Computed values

Ni2CoBa6Ge3 (Cm)
functional: HSEsol
remark: doubtful
maximum site-projected spin moment: 1.976 μB
energy of mixing ΔE_mix (reference states: Ba2NiGe and Ba2CoGe, both in space group R3m): 5.496 meV per atom

ZnIrBa2O6 (Fm-3m), (001) in-plane biaxial strain of +2%, no out-of-plane cell relaxation
functional: r²SCAN
remark: not the ground state
maximum site-projected spin moment: 1.325 μB
strain-induced change in total energy: 9.379 meV per atom
direction-averaged in-plane stress σ_ip (positive for tension): 5.321 GPa